When BiGaSb2O8 (C2/c, #15) (temperature: 300) is calculated with HSE06, the lattice thermal conductivity in its best direction at 300 K by the Boltzmann equation in HSE06 is 7.92 W/(m K), the mean lattice thermal conductivity with one isotope of each element at 300 K by the Boltzmann equation in HSE06 is 6.11 W/(m K), the share of the heat-carrying phonons' scattering that is by four-phonon collisions at 300 K by the Boltzmann equation in HSE06 is 5.3 %, the free path beyond which half of the heat is carried at 300 K by the Boltzmann equation in HSE06 is 35.7 nm, the lattice thermal conductivity along a at 300 K by the Boltzmann equation in HSE06 is 5.07 W/(m K) and the lattice thermal conductivity along b at 300 K by the Boltzmann equation in HSE06 is 5.86 W/(m K).
When Ba2CuWO6 (I4/mmm, #139) (temperature: 300) is calculated with HSE06 (remark: without scattering by spins), the lattice thermal conductivity in its best direction at 300 K by the Boltzmann equation in HSE06 is 5.43 W/(m K), the mean lattice thermal conductivity with one isotope of each element at 300 K by the Boltzmann equation in HSE06 is 4.63 W/(m K), the lattice thermal conductivity along a at 300 K by the Boltzmann equation in HSE06 is 5.43 W/(m K), the lattice thermal conductivity along b at 300 K by the Boltzmann equation in HSE06 is 5.43 W/(m K) and the lattice thermal conductivity along c at 300 K by the Boltzmann equation in HSE06 is 2.99 W/(m K).
Measurements on Al2SiO5 (sillimanite, Pnma) find a thermal conductivity of 9.1 W/(m K) (dense, approximate). When Al2SiO5 (C2/c) (temperature: 300) is calculated with HSE06, the lattice thermal conductivity in its best direction at 300 K by the Boltzmann equation in HSE06 is 54.13 W/(m K), the mean lattice thermal conductivity with one isotope of each element at 300 K by the Boltzmann equation in HSE06 is 42.51 W/(m K), the share of the heat-carrying phonons' scattering that is by four-phonon collisions at 300 K by the Boltzmann equation in HSE06 is 2.4 %, the free path beyond which half of the heat is carried at 300 K by the Boltzmann equation in HSE06 is 92.7 nm, the lattice thermal conductivity along a at 300 K by the Boltzmann equation in HSE06 is 40.11 W/(m K) and the lattice thermal conductivity along b at 300 K by the Boltzmann equation in HSE06 is 33.35 W/(m K).
We ran HSE06 on NiO(OH) (Pnma, #62) (temperature: 300) (remark: without scattering by spins; metallic, and in good metals electrons carry most of the heat; the lattice part leaves out scattering by electrons, so may be too high) and found that its lattice thermal conductivity in its best direction at 300 K by the Boltzmann equation in HSE06 is 76.61 W/(m K), its mean lattice thermal conductivity with one isotope of each element at 300 K by the Boltzmann equation in HSE06 is 36.34 W/(m K), its lattice thermal conductivity along a at 300 K by the Boltzmann equation in HSE06 is 10.38 W/(m K), its lattice thermal conductivity along b at 300 K by the Boltzmann equation in HSE06 is 76.61 W/(m K) and its lattice thermal conductivity along c at 300 K by the Boltzmann equation in HSE06 is 17.51 W/(m K).
When Cs4AgNi2AuO8 (Cm, #8) (temperature: 300) is calculated with HSE06 (remark: without scattering by spins), the lattice thermal conductivity in its best direction at 300 K by the Boltzmann equation in HSE06 is 4.30 W/(m K), the mean lattice thermal conductivity with one isotope of each element at 300 K by the Boltzmann equation in HSE06 is 1.91 W/(m K), the lattice thermal conductivity along a at 300 K by the Boltzmann equation in HSE06 is 0.79 W/(m K), the lattice thermal conductivity along b at 300 K by the Boltzmann equation in HSE06 is 0.54 W/(m K) and the lattice thermal conductivity along c at 300 K by the Boltzmann equation in HSE06 is 4.30 W/(m K).
When BeBPS (R3m) (temperature: 300) is calculated with HSE06, the lattice thermal conductivity in its best direction at 300 K by the Boltzmann equation in HSE06 is 256.57 W/(m K), the mean lattice thermal conductivity with one isotope of each element at 300 K by the Boltzmann equation in HSE06 is 259.96 W/(m K), the share of the heat-carrying phonons' scattering that is by four-phonon collisions at 300 K by the Boltzmann equation in HSE06 is 3.7 %, the free path beyond which half of the heat is carried at 300 K by the Boltzmann equation in HSE06 is 479.0 nm, the lattice thermal conductivity along a at 300 K by the Boltzmann equation in HSE06 is 256.57 W/(m K) and the lattice thermal conductivity along b at 300 K by the Boltzmann equation in HSE06 is 256.57 W/(m K).
We ran HSE06 on MgGeN2 (Pca21, #29) and found that its lattice thermal conductivity in its best direction at 300 K by the Boltzmann equation in HSE06 is 50.44 W/(m K).
We ran HSE06 on ordered Ga0.25Al0.75N (R3m, #160) (temperature: 300, grain: 20) and found that its lattice thermal conductivity in its best direction at 300 K by the Boltzmann equation in HSE06 is 168.87 W/(m K), its mean lattice thermal conductivity with one isotope of each element at 300 K by the Boltzmann equation in HSE06 is 143.72 W/(m K), its share of the heat-carrying phonons' scattering that is by four-phonon collisions at 300 K by the Boltzmann equation in HSE06 is 2.0 %, its free path beyond which half of the heat is carried at 300 K by the Boltzmann equation in HSE06 is 154.0 nm, its lattice thermal conductivity along a at 300 K by the Boltzmann equation in HSE06 is 168.87 W/(m K) and its lattice thermal conductivity along b at 300 K by the Boltzmann equation in HSE06 is 168.87 W/(m K).